Calculated properties

According to DFT (r2SCAN), the Ta-Ni-Ir compound Ta2Ni4Ir (C2/m, monoclinic) has a magnetization M of 0.00 μB/atom.

According to DFT (r2SCAN), scandium oxide (Sc2O3) (R-3c, rhombohedral) has a magnetization M of 0.00 μB/atom.